Simulation summary

We ran GGA-PBEsol on AlBP$_2$(11-20) [P3m1] (film thickness 3.5 Å) and found that its γ$_{surf}$ is 0.60 J m⁻².
We ran GGA-PBEsol on the (110) surface of B2 NiMn [Pm-3m] (4.1 Å film) (remark: doubtful: it includes the strain energy of another functional's geometry) and found that its γ$_{surf}$ is 2.02 J m⁻².
We ran GGA-PBEsol on NbW(1 0 0) [Cmmm] (film thickness 11.2 Å) and found that its γ$_{surf}$ is 3.68 J m⁻².
We ran GGA-PBEsol on the (001) surface of rock-salt PbSe [Fm-3m] (15.5 Å film) and found that its γ$_{surf}$ is 0.26 J m⁻².